Calculated properties

Task: estimate the r²SCAN+rVV10 result for the reaction GeH2(g) + Cl* → GeH2Cl* (insertion in a surface bond) at a surface Si atom on Cl-terminated Si(001)-(2×1) (2.36 nm² cell).
Answer: zero-point correction to the activation barrier (from the adsorbed state) 0.00 eV, zero-point correction to the transition-state energy (relative to the separated reactants) 0.10 eV, zero-point correction to the adsorption energy before reaction 0.10 eV and zero-point correction to the reaction energy (from the separated reactants to the product) 0.15 eV

Q: What does r²SCAN+rVV10 give for the reaction O-SiH2I* + H2O → O-SiH2(OH)* + HI (co-reactant's ligand exchange; following O-H* + SiH2I2 → O-SiH2I* + HI; the grafted Si is bonded to one O of the surface) on amorphous SiO2 with 4.1 OH groups per square nanometer (1.45 nm² cell) (remark: one patch of a glass that a learned potential made)?
A: The zero-point correction to the activation barrier (from the adsorbed state) is 0.02 eV, the zero-point correction to the transition-state energy (relative to the separated reactants) is 0.12 eV, the zero-point correction to the adsorption energy before reaction is 0.10 eV and the zero-point correction to the reaction energy (from the separated reactants to the separated products) is -0.03 eV.